Simulation summary

aminated monoclinic HfO2(001) slab with 3.8 NH2 and 3.8 OH per nm², both in bridge sites, surface Hf atom (bonded to 5 O and N, and to O of the adsorbate; 1.2 Å below the adsorbate-free surface's top heavy atom) beside adsorbed atomic O, at a coverage of 0.95/nm² by HSE06 ΔSCF on r²SCAN+rVV10 geometries (remark: its lab check passed, but had no case like this; the surface is metastable, as it has a lower form; at best metastable, as a reacted form is lower; a bond of the surface opens; less sure for a transition metal in a compound) → ΔE_B(Hf 4f7/2) relative to the substrate line -0.35 eV
Si(110), with one H on each top Si atom, etch step (*Si)(*SiH)2Si• + IF5(g) → (*Si)(*SiH)2SiF + IF4(g) (the dangling bond taking F from IF5), 1.25 nm² cell by rev-vdW-DF2//r²SCAN+rVV10 (remark: r2SCAN+rVV10 missed its lab check on barriers; semilocal DFT tends to lower or remove radicals' barriers) → E(TS) − E(adsorbed reactants) 0.13 eV, transition state energy E_TS referenced to the free reactants -0.38 eV